Simulation summary

Task: estimate the GGA-PBEsol result for the band of the Si-O stretch of OH bonded to Si (mixed with the motion of the slab's own bonds; the higher in wavenumber of 2 such; 2 modes per cell) at the reacting site after the step O-H* + SiMe3(NC4H8) → O-SiMe2(NC4H8)* + CH4 on hydroxylated α-cristobalite SiO2(101) (single silanols, 4.9 OH/nm²) (A_cell = 1.6 nm²) (remark: not checked against measurements; the product may have lower forms).
Answer: integrated IR absorption intensity per cell, polarised along the surface normal 53 km/mol